DFT results

Within r2SCAN ΔSCF, an O atom (of a hydroxyl; neighbours Ga at 1.91 Å (which has 5 O), Zn at 2.15 Å (4 O); H at 0.977 Å; 0.98 Å from the defect) at interstitial H (charge -1; as a hydroxyl; nearest metals Ga at 2.4 Å, In at 2.5 Å, Ga at 2.7 Å, Zn at 2.7 Å and In at 2.7 Å) in amorphous mixed oxide of indium, gallium and zinc in the atomic proportions 2:1:1 (remark: a learned potential made the glass; metals trap two of the electrons, and in HSE06 such forms are almost never as stable as charge +1; includes a lasting rearrangement of the glass; without the cell's charged background, about 0.2 eV higher per unit of positive charge) is found to have an O 1s core-level binding energy shift relative to the O average in the defect-free film of 0.61 eV. Within HSE06 ΔSCF on r2SCAN geometries, an O atom (neighbours Ga at 1.79 Å (which has 4 O), Ga at 1.88 Å (4 O), Zn at 1.94 Å (4 O)) in amorphous Ga-Zn-O with Ga:Zn = 2:1 (melt-quench model no. 8, without defects) (remark: not checked against measurements; a learned potential made the glass) is found to have an O 1s core-level binding energy shift relative to the O average in the defect-free film of -0.05 eV.